Computed values

Within ωB97M-V/C-PCM//B3LYP-D4, the aqueous oxidation of the Ge-Si bond of Ge(SiH3)(OH)2-SiH3 (a cluster model of SiGe) by H2O2 (2 further explicit waters, etchant at 1 mol/L, multistep oxidation) (remark: this method missed its lab check) is found to have a Gibbs energy of the reactant complex relative to the separated reactants (25 °C) of 14.2 kJ/mol, a Gibbs energy of the first intermediate relative to the separated reactants (with the bond whole, 25 °C) of 86.2 kJ/mol, a Gibbs energy of the second intermediate relative to the separated reactants (with the bond whole, 25 °C) of 65.0 kJ/mol, a Gibbs energy of the third transition state relative to the separated reactants (Ge-O forms, Ge-Si breaks, O-O breaks and 3 H transfers, 25 °C) of 82.3 kJ/mol and a Gibbs energy of the product complex relative to the separated reactants (25 °C) of -448.9 kJ/mol. Within LC-ωPBE-D3(BJ)/SMD//B3LYP-D4, Si-H bond oxidation by HO₂⁻ in water (Si cluster model SiH₂(SiH₃)-H) (3 extra explicit H2O, [etchant] = 1 M, multistep oxidation pathway) (remark: this method missed its lab check) is found to have a Gibbs energy of the reactant complex relative to the separated reactants (25 °C) of 29.2 kJ/mol, a Gibbs energy of the first transition state relative to the separated reactants (Si-O forms, 25 °C) of 34.4 kJ/mol, a Gibbs energy of the intermediate relative to the separated reactants (adduct, 25 °C) of 26.0 kJ/mol, a Gibbs energy of the second transition state relative to the separated reactants (H-O forms, Si-H breaks, O-O breaks and H transfer, 25 °C) of 106.0 kJ/mol and a Gibbs energy of the product complex relative to the separated reactants (25 °C) of -415.6 kJ/mol. Within PBE0-D3(BJ)/SMD//B3LYP-D4, the aqueous cleavage of the Si-N bond of Si(OH)3-NHSiH3 (a cluster model of silicon nitride) by H2O2 (keeping its O-O bond) (extra explicit waters: 3, etchant: 1 M, mechanism: associative) (remark: this method missed its lab check) is found to have a Gibbs energy of the reactant complex relative to the separated reactants (25 °C) of 13.5 kJ/mol, a Gibbs energy of the first intermediate relative to the separated reactants (adduct, 25 °C) of 84.2 kJ/mol, a Gibbs energy of the second intermediate relative to the separated reactants (adduct, 25 °C) of 25.6 kJ/mol, a Gibbs energy of the third transition state relative to the separated reactants (Si-N breaks, 25 °C) of 40.6 kJ/mol and a Gibbs energy of the product complex relative to the separated reactants (25 °C) of -1.9 kJ/mol. Within LC-ωPBE-D3(BJ)/SMD//B3LYP-D4, the aqueous cleavage of the Ge-Ge bond of GeH2(GeH3)-GeH3 (a cluster model of germanium) by water (helped by F⁻) (explicit solvation by 3 extra waters, 1 molar etchant, direct channel, not via an adduct) (remark: this method missed its lab check) is found to have a Gibbs energy of the reactant complex relative to the separated reactants (25 °C) of 25.0 kJ/mol, a Gibbs energy of the intermediate relative to the separated reactants (with the bond broken and a new group on the center, 25 °C) of 158.2 kJ/mol, a Gibbs energy of the second transition state relative to the separated reactants (2 H transfers, 25 °C) of 162.2 kJ/mol and a Gibbs energy of the product complex relative to the separated reactants (25 °C) of 49.5 kJ/mol.